formula	space group	case	method	result
In3Ga3P2Sb3As	P1, #1	-	MACE-MPA-0+D3(BJ) (machine-learned potential)	volume 27.5 Å^3/atom
potassium hydrosulfide (KHS)	Pmc2_1, #26	-	DD-r2SCANH	absorption edge at α = 10 μm⁻¹ 7.207 eV; 589 nm reflectivity 3.825 %; RI at 589 nm 1.486; extinction coefficient at 589 nm 0.000; RI at 193 nm 1.780; extinction coefficient at 193 nm 0.067
Ca3RhCu	Pmmn, #59	(001) facet, 12.9-Å-thick slab	HSE06	density of electronic states g(E) within roughly 0.2 eV on either side of the Fermi level 0.328 states/eV per atom
Mg2Y3In	P-3m1, #164	(10-10) facet, 9.1-Å-thick slab	r2SCAN+SOC	WF 3.38 eV
Ti4TaRu	C2/m, #12	(110) facet, 11.6-Å-thick slab	r²SCAN	average distance from each atom to its closest neighbor 2.572 angstrom; z_max − z_min of the slab's atomic positions 10.17 angstrom; min. internuclear distance 2.444 angstrom
PdTeO3	P2_1/m, #11	2D sheet, 1L	HISS+SOC	theoretical electronic band gap 3.67 eV
HfTi5N4O6	Cm, #8	Zr(Ti) (site 2 of 5), substitution level 1/15	r2SCAN+rVV10	ΔE_sub -0.48 eV
CdZnSe2	Pmn21	(100) surface, 4.1 Å film	optPBE-vdW	IP 6.14 eV